Formula & Space group & Functional & DOS within ~0.4 eV of E$_{F}$ [states/eV per atom] \\
\hline
trigonal Ti$_{2}$MoAlC$_{2}$ & P3m1 & HSE06 & 0.282 \\